Calculated properties

Formula	Space group	System	Functional	Remark	Result
amorphous Al2O3 on amorphous InGaZnO4	-	In atom (bonded to 6 O at 2.07 to 2.36 Å; 2.8 Å from the defect's centre; 0.5 Å into the amorphous Al2O3 from the interface) at an O vacancy with added N (charge +3; spin moment 2 μB; 2.2 Å into the amorphous Al2O3 from the interface) in a stack	r²SCAN ΔSCF on HSE06 geometries	atoms' shifts narrowly missed their lab check; one small model of the interface; the mean of any spin-split line; includes a wider rearrangement of the stack; atoms move off their sites	core-level In 3d binding-energy shift (relative to the same atom without the defect) 1.18 eV
fcc iridium	Fm-3m, cubic	Ga$_{Ir}$ center	DFT-r2SCAN	the same calculation in PBEsol missed its lab check	relaxation volume -0.1 Å³; slope of the formation energy with tensile biaxial strain in the (111) plane 2 meV/%; slope of the formation energy with tensile strain under uniaxial stress along [100] 1 meV/%
the reaction AlCl* → Al* + Cl* on Al/Rh-terminated RhAl(110)	-	-	harmonic transition-state theory on rev-vdW-DF2	this method missed its lab check on barriers	log10 of the forward rate constant in s⁻¹ (200 °C) 2.5; log10 of the forward rate constant in s⁻¹ (300 °C) 4.2; log10 of the forward rate constant in s⁻¹ (400 °C) 5.4; log10 of the backward rate constant in s⁻¹ (300 °C, per site at unit coverages) 11.4; log10 of the reaction probability per collision from the gas (300 °C) 0.0
(CH3)2AlCl adsorbed on unterminated InAs(110)	-	0.64 intact molecules per nm²	ωB97M-V//r²SCAN+rVV10	the same calculation in r2SCAN+rVV10 missed its lab check	adsorption energy (against half a free [AlMe2Cl]2 molecule) -0.97 eV